r2SCAN on HSE06 geometries predicts that Al on Si's site next to interstitial C in diamond cubic Si (space group Fd-3m) (charge 0, spin 1/2, about C2v symmetry, nucleus: Si with 4 Si at 2.35 to 2.36 Å, 8.95 Å from the atom with the most spin, mean of 4 alike) has a spin density integrated over the atom's Voronoi cell of 0.003 electrons.